Computed values

| Crystal | Case | Theory | Remark | Result |
|---|---|---|---|---|
| Si-terminated bare CoSi2(111) surface (outermost trilayer Si-Co-Si) | surface Co atom (bonded to 7 Si, and to Si of the adsorbate; 0.5 Å below the adsorbate-free surface's top heavy atom) beside reacted SiH3(NMe2) (split into C2H8NSi (on Co and Si) and H (on Co and Si)), at a coverage of 0.91/nm² | r2SCAN on r2SCAN+rVV10 geometries | other products may be lower | Bader charge of Co (ground state) -1.19 e; Bader charge of Co (with the core hole, counting its charge) -0.88 e |
| Me-amd adsorbed on Al-terminated θ-CuAl2(001) precovered with 8.2 N per nm² | 1.46 nm² cell, Me-amd: N,N'-dimethylacetamidinate | RPBE//rev-vdW-DF2 | the same calculation in rev-vdW-DF2 missed its lab check on clean surfaces; the surface itself rearranges; the search may have missed a lower arrangement of the layer; may include a further rebuilding of the surface | formation energy (against CH4(g), NH3(g) and H2(g)) 4.58 eV; change in adsorption energy from the clean surface (positive if weaker) 0.51 eV |
| As substituting for Si at the Σ13 (510)[001] symmetric tilt grain boundary in diamond-cubic Si | substituting for Si 3.5 Å from the boundary plane, charge 0, one solute atom per 1.51 nm² | r²SCAN | not checked against measurements; a carrier is delocalized, so it depends on the cell's size | segregation energy from a substitutional site in bulk Si (negative if bound) -0.16 eV |
| CoCp adsorbed on Al/Co-terminated CoAl(110) | - | RPBE//rev-vdW-DF2 | the same calculation in rev-vdW-DF2 missed its lab check; may include the slab's own magnetism | formation energy (against Co(s), CH4(g) and H2(g)) 5.98 eV |